Task: estimate the r2SCAN on PBEsol geometries result for randomly placed Nb atoms on Al sites in RuAl in Pm-3m (6.1 per 100 lattice sites, or 12% of the Al sites).
Answer: N(E_F) 0.70 states/(eV atom)